DFT results

Nb$_2$Se$_3$Te in P$\bar{6}$m2 | DFT (LDA) | mean density of states in a window of roughly ±0.4 eV centred on E$_F$: 0.808 states/eV per atom
Y$_3$AuZn$_2$ in P$\bar{3}$m1 | rev-vdW-DF2+U+SOC | mean density of states in a window of roughly ±0.4 eV centred on E$_F$: 0.809 states/eV per atom
BaCaNb$_2$B$_8$ in Immm | DFT-PBEsol | mean density of states in a window of roughly ±0.4 eV centred on E$_F$: 0.271 states/eV per atom | Voigt–Reuss–Hill shear modulus: 158.0 GPa | E$_{VRH}$: 364.7 GPa | maximum phonon frequency at Γ (simulation cell): 809.5 cm^-1 | enthalpy of mixing ΔH$_{mix}$ from the P6/mmm end members CaNbB$_4$ and BaNbB$_4$: 45.79 meV atom⁻¹ | Poisson's ratio ν$_H$ in the Hill approximation: 0.154
In$_5$AlP$_4$Bi$_2$ in P3m1 | WC | mean density of states in a window of roughly ±0.4 eV centred on E$_F$: 0.168 states/eV per atom
La$_2$AlPtGe$_2$ in Pc | BEEF-vdW | mean density of states in a window of roughly ±0.4 eV centred on E$_F$: 0.614 states/eV per atom | enthalpy of mixing ΔH$_{mix}$ from the I41md end members LaAlGe and LaPtGe: 17.76 meV atom⁻¹
BaSi$_2$ in P6$_3$/mmc | r²SCAN+SOC | mean density of states in a window of roughly ±0.4 eV centred on E$_F$: 0.269 states/eV per atom
ZrSe in P4/nmm | DFT-PBEsol | mean density of states in a window of roughly ±0.4 eV centred on E$_F$: 0.589 states/eV per atom | maximum phonon frequency at Γ (simulation cell): 240.8 cm^-1
TaAsO in P2$_1$/c | DFT-r2SCAN | mean density of states in a window of roughly ±0.4 eV centred on E$_F$: 0.334 states/eV per atom